According to DFT-PBEsol, a monoclinic InGaO3(1 0 0) slab [C2/m] (12.7 Å thick) has an ionization energy of 6.75 eV. According to DFT-r2SCAN, the (001) surface of Ag2CO3 [P21/m] (14.8 Å film) has an ionization energy of 6.48 eV. At the WC level, a trigonal B3PAsSb(11-20) slab [P3m1] (6.8 Å thick) shows an ionization energy of 4.98 eV. According to DFT (LDA), a tetragonal hafnium oxide(1 0 0) slab (9.0 Å thick) has an ionization energy of 5.32 eV. At the DFT-PBE level, an isolated sheet of WSeTe (remark: doubtful) shows an ionization energy of 5.24 eV. According to PBE+D3, a wurtzite gallium nitride(10-10) slab (5.6 Å thick) has an ionization energy of 5.59 eV. Experimentally, GaN (P63mc) has an ionisation energy of 7.5 eV (p-type; sum of electron affinity and band gap). According to DFT-PBE, a trigonal B2NP(11-20) slab [P3m1] (7.2 Å thick) has an ionization energy of 4.92 eV. According to TPSS, an isolated sheet of AlBN2 has an ionization energy of 5.34 eV. According to r2SCAN+D3(BJ)-ATM, the (110) surface of chalcopyrite CuAlSe2 [I-42d] (4.0 Å film) has an ionization energy of 6.03 eV. According to DFT-PBE, a ST12 germanium(0 0 1) slab (slab thickness 5.3 Å, H-passivated) has an ionization energy of 5.21 eV. At the DFT (LDA) level, an isolated sheet of monoclinic WMoS2Se2 [Cm] (1-layer slab) shows an ionization energy of 5.72 eV. At the HSEsol level, a hexagonal delafossite ScCuO2(11-20) slab (6.4 Å thick) shows an ionization energy of 5.02 eV.